Simulation summary

Calculations on Zn substituting for Al (site 5 of 6) in Al6P5Sb (P3m1) (5.56% Zn) with hybrid DFT (HSE06) (remark: doubtful: the k-mesh, or the interpolation on it, may be too coarse) yield a theoretical widest gap in the density of states around EF of 0.785 eV.
Calculations on Bi1 Sc1 Te3 (R3m) with SOGGA (remark: doubtful) yield an orientationally averaged electronic relative permittivity εr,∞ of 17.98 and an isotropically averaged refractive index n(λ → ∞) of 4.240.
Calculations on a neutral F vacancy (site 1 of 3) in KTi2F7 (Cmmm) (30-atom cell) with DFT (PBEsol) yield a mean density of states in a window of roughly ±0.4 eV centred on EF of 0.403 states/eV per atom, a spin polarization around the Fermi energy of 98.86 %, a net spin magnetisation per cell of 7 μ_B and a largest local spin magnetic moment μ_spin of 0.886 μ_B.
Calculations on substitutional As on the S site (next to 2 S) in Na1 S3 Tl1 (Cm) (1 in 18) with DFT (r2SCAN) yield a theoretical widest gap in the density of states around EF of 0.636 eV and a theoretical gap between the highest occupied and lowest unoccupied levels of 0.636 eV.